When Sc$_{4}$RhCo$_{2}$Hg (No. 166) (+2.4% biaxial strain in the (0001) plane) is calculated with HSE12, the calculated VBM–CBM gap is 0.00 eV.